{"compound": "o-HfO2", "space_group": "Pca2_1", "system": "La-on-Hf substitution, μ_tot(q = +2) = 3 μB, μ_tot(q = +1) = 2 μB", "method": "HSE", "remark": "the same atoms are lower as another defect; the spin is unsure; from an extrapolated curve; such values missed their lab check", "Franck–Condon relaxation energy in charge state +2 after a vertical transition from charge state +1 [eV]": 1.05, "electron–phonon coupling strength (Huang–Rhys factor) in charge state +2, from the geometry of charge state +1": 31}
{"compound": "hydroxylated α-cristobalite SiO2(101) with 4.9 single silanols per nm²", "system": "reaction O-SbCl2* + Te(SiMe3)2 → O-SbCl(Te(SiMe3))* + SiMe3Cl (ligand swap with a co-reactant; following O-H* + SbCl3 → O-SbCl2* + HCl; the grafted Sb is bonded to one O of the surface), slab model with a 1.63 nm² lateral cell", "method": "r2SCAN+rVV10", "Bader charge of reacting Sb (TS) [e]": 1.46, "Bader charge of reacting Cl (TS) [e]": -0.71, "Bader charge of reacting Te (TS) [e]": -0.53, "Bader charge of reacting Si (TS) [e]": 2.71}
{"compound": "hydroxylated rutile SnO2(110) with terminal OH groups at 4.7 per nm² and bridging OH groups at 4.7 per nm²", "system": "surface O atom (bonded to 2 Sn, and to Zn of the adsorbate; 0.7 Å below the adsorbate-free surface's top heavy atom) beside the adsorbed product of the step O-H* + ZnEt2 → O-ZnEt* + C2H6, at a coverage of 0.78/nm²", "method": "r2SCAN on r2SCAN+rVV10 geometries", "remark": "the product may have lower forms", "atoms-in-molecules (AIM) charge on O in the ground state [e]": -1.27, "Bader charge of O with the core hole (hole charge included) [e]": -0.79}
{"compound": "amorphous In-Ga-O with In:Ga = 1:5", "system": "O atom (bonded to 1 In and 2 Ga at 1.85 to 2.16 Å), undefected host, quenched structure no. 4", "method": "r²SCAN", "remark": "such values missed their lab check; a learned potential made the glass", "nuclear quadrupole coupling constant C_Q of ¹⁷O [MHz]": 5.90, "quadrupolar asymmetry": 0.12}